Computed values

Na3LaY2Te6 (sodium lanthanum yttrium telluride) (C2/m) | r²SCAN+rVV10 | energy above the convex hull: 4 meV atom⁻¹ | cohesive energy E_c: 4.21 eV per atom | ρ: 4.96 g/cm3 | formation energy with SOC: -1.588 eV per atom
Ba2Ga3Si (barium gallium silicide) (P-6m2) | r2SCAN | per-atom electron population of the occupied Si(3p) states: 3.3 | silicon 3p band centre (filled states only, Fermi level at zero): -2.80 eV
BaLaIn intermetallic (P4/nmm) | r2SCAN | normalized volume derivative of the magnetic moment, (V/M)(dM/dV): 0.36
Ag2PO4 (P-1) | HSE06 | theoretical E_gap: 0.76 eV
Sr6Ge2NF (Fm-3m) | r2SCAN | bandgap (r2SCAN, SOC not included): 0.23 eV
CaCsHCl2 (P4/mmm) | r²SCAN+rVV10 shifted to the HSE06 gap | long-wavelength index of refraction: 1.68 | clamped-ion dielectric permittivity ε(∞): 2.82 | real refractive index (589 nm): 1.71 | long-wavelength birefringence: 0.021 | birefringence at a wavelength of 589 nm: 0.024 | Abbe number V_d: 38
W5RuIr6 intermetallic (Immm), 193Ir Mössbauer spectrum | r2SCAN | average Mössbauer isomer shift (IS) referenced to iridium metal: 0.77 mm/s
Ni2CoP2O8 (P21) | r²SCAN+U | elastic stiffness constant C46: -15.0 GPa
C18H12N6NiS4 (P-1) | r²SCAN+rVV10 | elastic stiffness constant C44: 9.9 GPa | elastic stiffness constant C55: 5.3 GPa | elastic stiffness constant C66: 10.3 GPa | elastic stiffness constant C14: -2.7 GPa | elastic stiffness constant C15: 1.6 GPa | elastic stiffness constant C16: 8.5 GPa
ThBa2PoO6 (R-3) | r2SCAN | abs(C_Q) for O: 1.81 MHz | highest O NQR frequency: 0.502 MHz
FeCe2O2S2 (C2/m) | r2SCAN | average volume per atom: 18.0 Å^3/atom
MgRhPd6 intermetallic (P4/mmm) | r2SCAN | interband ε_2 averaged over 800–2500 nm: 56